{"formula": "B3As2Sb", "sg": "I-4m2", "xc": "MS2", "theoretical maximum gap around the Fermi energy [eV]": 1.125, "theoretical HOMO-LUMO gap [eV]": 1.125}
{"formula": "Ca2AgO6I", "sg": "R3", "case": "V_{Ca}⁰ defect (site 2 of 2), supercell of 30 atoms", "xc": "LC-ωPBE", "remark": "doubtful", "theoretical maximum gap around the Fermi energy [eV]": 3.742}
{"formula": "CdAs2", "sg": "I4122", "xc": "DD-r²SCANH", "theoretical maximum gap around the Fermi energy [eV]": 0.966, "theoretical HOMO-LUMO gap [eV]": 0.966, "experiment": "band gap = 1.0 eV (298 K)"}
{"formula": "ordered In0.125Ga0.875Te0.25Se0.75", "sg": "P1", "case": "S_{Te} defect (next to 1 Ga and 2 In), 1 out of 4", "xc": "GW (G₀W₀@PBE)", "theoretical maximum gap around the Fermi energy [eV]": 1.146, "theoretical HOMO-LUMO gap [eV]": 1.146}
{"formula": "AcCd2BiO6", "sg": "R3", "case": "Ga_{Cd} defect (site 2 of 2), 1 out of 6", "xc": "hybrid DFT (HSE06)", "theoretical maximum gap around the Fermi energy [eV]": 1.800, "theoretical HOMO-LUMO gap [eV]": 0.000}
{"formula": "chalcopyrite zinc tin arsenide", "case": "Cd_{Sn} defect, 1 out of 10", "xc": "hybrid DFT (HSE06)", "theoretical maximum gap around the Fermi energy [eV]": 0.602, "theoretical HOMO-LUMO gap [eV]": 0.000, "experiment": "undoped ZnSnAs2 (I-42d): band gap = 0.7 eV"}
{"formula": "Zn8S4Se3Te", "sg": "Pmm2", "case": "neutral Se vacancy (site 1 of 2), 32-atom cell", "xc": "DD-RSH-CAM", "theoretical maximum gap around the Fermi energy [eV]": 2.388, "theoretical HOMO-LUMO gap [eV]": 2.388}
{"formula": "AgCuCdGeSe4", "sg": "I-4", "xc": "hybrid DFT (HSE06)", "theoretical maximum gap around the Fermi energy [eV]": 0.793, "theoretical HOMO-LUMO gap [eV]": 0.793}
{"formula": "SrH2S2", "sg": "P-3m1", "case": "V_{S}⁰ defect, supercell of 45 atoms", "xc": "r²SCANh", "theoretical maximum gap around the Fermi energy [eV]": 4.494, "theoretical HOMO-LUMO gap [eV]": 4.494}
{"formula": "Ba3Ti2PbO9", "sg": "P-3m1", "case": "Pb_{i}⁰ defect, supercell of 30 atoms", "xc": "DD-PBE0", "theoretical maximum gap around the Fermi energy [eV]": 3.257, "theoretical HOMO-LUMO gap [eV]": 3.257}
{"formula": "Rb2NaP", "sg": "P6_3/mmc", "case": "V_{Rb}⁰ defect, supercell of 32 atoms", "xc": "r²SCAN+D4", "theoretical maximum gap around the Fermi energy [eV]": 0.675, "theoretical HOMO-LUMO gap [eV]": 0.000}
{"formula": "Ni3Se4O10Cl2", "sg": "C2/m", "case": "V_{O}⁰ defect (site 1 of 3), supercell of 38 atoms", "xc": "DFT (PBEsol)", "remark": "not the ground state", "theoretical maximum gap around the Fermi energy [eV]": 0.713, "theoretical HOMO-LUMO gap [eV]": 0.713}